YInTe2 (#12) by r2SCAN+rVV10 -> Vzz at the Y nucleus -0.52 ×10²¹ V/m², (Vxx − Vyy)/Vzz at the Y site 0.65, Vzz at the In nucleus 6.09 ×10²¹ V/m², (Vxx − Vyy)/Vzz at the In site 0.80, absolute value of eQV_zz/h at the indium nucleus 114 MHz, maximum indium nuclear quadrupole resonance (NQR) frequency 17.9 MHz
YCuAuSi2 (#119) by DFT (r2SCAN) -> Vzz at the Y nucleus 0.96 ×10²¹ V/m², (Vxx − Vyy)/Vzz at the Y site 0.00, Vzz at the Cu nucleus -1.23 ×10²¹ V/m², (Vxx − Vyy)/Vzz at the Cu site 0.00, absolute value of eQV_zz/h at the copper nucleus 6.52 MHz, maximum copper nuclear quadrupole resonance (NQR) frequency 3.26 MHz